First-principles data

formula; symmetry; functional; atomic volume [A^3/atom]
OsEu₂Tb; Pnma, no. 62; PBE+U; 30.9